r2SCAN + harmonic transition-state theory gives oxygen vacancy near the a-HfO2/a-In2O3 interface (6.5 Å into the amorphous In2O3 from interface 1, total charge +2, reaction: H in the O vacancy + H on a nearby anion → the vacancy + H2) (remark: one path at one site in one model; the products have a lower arrangement; only H's modes are counted; no tunnelling; not checked against measurements) a KIE (k_H/k_D) of the reverse reaction at 125 °C of 2.2 and a KIE (k_H/k_D) of the reverse reaction at 400 °C of 2.0.